Simulation summary

- GaN(10-10), with one NH2 on each top Ga and one H on each top N, after adsorbing 4.1 HF per nm², 0.99 nm² cell: r2SCAN+rVV10 VBM of the upper half of the slab vs. vacuum -5.21 eV, vacuum-referenced CBM projected on the upper half of the slab -2.28 eV
- a rearranged form of amorphous Ta2O5 with OH, after replacing 0.8 OH per nm² by Br, 1.27 nm² cell: r2SCAN+rVV10 (remark: one patch of a glass that a learned potential made; the starting surface has a lower form) VBM of the upper half of the slab vs. vacuum -6.76 eV, vacuum-referenced CBM projected on the upper half of the slab -3.28 eV
- AlN(10-10) with one OH on each top Al and one H on each top N, after 2.2 OH per nm² are replaced by Br, 0.93 nm² slab cell: HSE06//r2SCAN+rVV10 (remark: the starting surface has a lower form) VBM of the upper half of the slab vs. vacuum -8.01 eV, vacuum-referenced CBM projected on the upper half of the slab -2.27 eV
- diamond(100)-(2×1), with one H on each dimer atom, after replacing 4.0 H per nm² by Cl, 1.01 nm² cell: r2SCAN+rVV10 (remark: this method missed its lab check on level shifts) VBM of the upper half of the slab vs. vacuum -5.82 eV, vacuum-referenced CBM projected on the upper half of the slab -1.02 eV